| crystal | space group | case | method | result |
|---|---|---|---|---|
| Te2SeO7 | - | Bi replacing Te (Bi_Te) in a sheet, on 1 of 8 sublattice sites | HSE06 | substitution energy 0.77 eV |
| Zr4Fe3RuCo16 | P-43m | - | PBEsol | energy of formation -0.17 eV per atom |
| CaSr3O4 | Pm-3m | - | HSE06 | energy of formation -2.82 eV per atom |
| MnK2H6 | Fm-3m | (110)-oriented surface, film thickness 8.6 Å | HSE06 | electron affinity 2.21 eV |